Computed values

Compound, Space group, Functional, Result
Dy₄Te₃S₄, "C2/m, No. 12", r2SCAN+rVV10, electron effective mass at 36° from the c axis 0.14 m₀; electron m* (∥ b) 2.5 m₀; electron mass in a direction 36° away from the perpendicular to the b–c plane 4.4 m₀
GeAsSe, C2/m, r2SCAN+rVV10, electron m* (∥ b) 0.32 m₀; electron effective mass at 19° from the normal to the ab plane 0.35 m₀; electron effective mass at 19° from the a axis 1.3 m₀
C₁₄H₈O₂, "P2₁/c, No. 14", r2SCAN+rVV10, electron m* (∥ b) 3.1 m₀; conduction-band effective mass along the bc-plane normal 14 m₀; electron effective mass along c 46 m₀
ScOF, Fddd, DFT (r2SCAN), electron effective mass me* along the a direction 1.8 m₀; electron m* (∥ b) 1.9 m₀; electron effective mass along c 2.1 m₀